First-principles data

Formula; Symmetry; Functional; Lowest q = 0 optical phonon frequency ν_opt (minus sign if imaginary) [cm⁻¹]
CaZnO₂; P4̄m2; MACE-MPA-0+D3(BJ) (machine-learned potential); 171.7